Computed values

gas-phase dissociative ionization e⁻ + GeMeF2 → GeMeF + F⁺ + 2 e⁻
functional: ωB97M-V//ωB97X-D3(BJ)
remark: not checked against measurements
0 K thermochemical threshold energy: 21.23 eV

gas-phase dissociative ionization e⁻ + SeMeCl → SeMe⁺ + Cl + 2 e⁻
functional: CCSD(T)//ωB97X-D3(BJ)
remark: not checked against measurements
0 K thermochemical threshold energy: 11.45 eV

gas-phase dissociative electron attachment e⁻ + GeCl3(acac) → GeCl2(acac)⁻ (rearranged) + Cl, acac: acetylacetonato
functional: PBE0-D3(BJ)//ωB97X-D3(BJ)
remark: not checked against measurements
0 K thermochemical threshold energy: 0.15 eV

gas-phase reaction e + CuH → Cu⁺ + H + 2e
functional: PBE0-D3(BJ)//ωB97X-D3(BJ)
remark: not checked against measurements
0 K thermochemical threshold energy: 10.54 eV

gas-phase dissociative ionization e⁻ + AlCl(OtBu) → Al(OtBu)⁺ + Cl + 2 e⁻
functional: PBE0-D3(BJ)//ωB97X-D3(BJ)
remark: not checked against measurements
0 K thermochemical threshold energy: 11.50 eV

gas-phase dissociative electron attachment e⁻ + Se(NH2)(OiPr) → Se(NH2)⁻ + OiPr
functional: PBE0-D3(BJ)//ωB97X-D3(BJ)
remark: not checked against measurements
0 K thermochemical threshold energy: 0.91 eV

gas-phase dissociative ionization e⁻ + SiMe3(NC4H8) → SiMe3 + NC4H8⁺ (rearranged) + 2 e⁻, ligand: pyrrolidino
functional: r²SCAN-D4//ωB97X-D3(BJ)
remark: not checked against measurements
0 K thermochemical threshold energy: 9.06 eV

gas-phase dissociative ionization e⁻ + AsH2(OSiMe3) → AsH(OSiMe3)⁺ + H + 2 e⁻
functional: B2GP-PLYP-D3(BJ)//ωB97X-D3(BJ)
remark: not checked against measurements
0 K thermochemical threshold energy: 10.43 eV

TaH4⁻ formation by electron attachment to gas-phase TaH5 with loss of a neutral hydrogen atom
functional: B2GP-PLYP-D3(BJ)//ωB97X-D3(BJ)
remark: not checked against measurements
0 K thermochemical threshold energy: 1.43 eV

the gas-phase dissociative electron attachment e⁻ + SiH2(OH)2 → SiH2(OH)⁻ + OH
functional: CCSD(T)//ωB97X-D3(BJ)
remark: not checked against measurements
0 K thermochemical threshold energy: 4.46 eV

the gas-phase dissociative ionization e⁻ + HfCp2Cl2 → HfCpCl2 + Cp⁺ + 2 e⁻
functional: PBE0-D3(BJ)//ωB97X-D3(BJ)
remark: not checked against measurements
0 K thermochemical threshold energy: 12.11 eV

gas-phase dissociative electron attachment e⁻ + RuMe(CO) → RuMe⁻ + CO
functional: r²SCAN-D4//ωB97X-D3(BJ)
remark: not checked against measurements
0 K thermochemical threshold energy: 1.68 eV

the gas-phase dissociative ionization e⁻ + CH3CF=CH2 → CH3CCH2⁺ + F + 2 e⁻, parent molecule: 2-fluoropropene
functional: B2GP-PLYP-D3(BJ)//ωB97X-D3(BJ)
remark: this method's mean absolute error is over its lab check's limit
0 K thermochemical threshold energy: 12.73 eV

SeO⁻ formation by electron attachment to gas-phase SeOF with loss of a neutral fluorine atom
functional: PBE0-D3(BJ)//ωB97X-D3(BJ)
remark: not checked against measurements
0 K thermochemical threshold energy: 1.96 eV

gas-phase dissociative electron attachment e⁻ + ZnEt(NiPr2) → Zn(NiPr2)⁻ + C2H5
functional: r²SCAN-D4//ωB97X-D3(BJ)
remark: not checked against measurements
0 K thermochemical threshold energy: 1.54 eV

OH⁻ formation via B atom loss upon electron attachment to gas-phase B(OH)
functional: PBE0-D3(BJ)//ωB97X-D3(BJ)
remark: not checked against measurements
0 K thermochemical threshold energy: 5.09 eV